- K2NiO2 [#139], P_{O}, -1% biaxial strain in the (001) plane, 1/10 doping: PBEsol total spin magnetic moment of the cell 9.001 μB, largest on-site spin moment 1.204 μB
- FeB-type YNi [Pnma]: PBE density of electronic states g(E) within roughly 0.2 eV on either side of the Fermi level 0.741 states/eV per atom